formula, case, theory, remark, stable charge with the Fermi level at the VBM of Ge [e], stable charge with the Fermi level at the CBM of Ge [e]
a Ge vacancy near the interface of pseudomorphic Ge on Si(001), "2.2 Å into the Ge from interface 1, at a site bonded to 4 Ge", TASK, one site in one model; shallow levels aren't counted, -1, -2
Ge3≡Ge• center with its central Ge replaced by B near the interface between Al₂O₃ and Ge(001), "at a depth of 0.5 Å in Ge, measured from interface 2 between its lower (001) face and Al₂O₃", HISS, one site in one model; shallow levels aren't counted, 0.00, -1